Computed values

Formula & System & Theory & Remark & Energy of the unreacted molecule adjacent to the bond vs. the isolated molecule and guest-free glass [eV] \\
\hline
CH2-bridged OSG (SiCOH) with CH2 at 25% of the bridging sites (modeled as Si32C16O48H32) & reaction Si-O + HF → Si-F + H-O of one molecule with one Si-O bond, a single typical 1.62 Å bond between the attacked Si (bound to 4 O) and the leaving O (bound to 2 Si, bond angle 144°) & r2SCAN on r2SCAN+rVV10 geometries & not checked against measurements; the glass is a bond-switching model & -0.40 \\
non-crystalline SrTiO3 & reaction Sr-O + H2O → Sr-OH + H-O of one molecule with one Sr-O bond, at one 2.76 Å bond chosen for a low-lying TS, where the attacked Sr has 7 O neighbors and the leaving O has 2 Ti and 2 Sr, at 93°, 95° and 135° to the bond & r2SCAN on r2SCAN+rVV10 geometries & not checked against measurements; a learned potential made the glass; other bonds change too; the search is unsure in glasses with a metal & -0.73 \\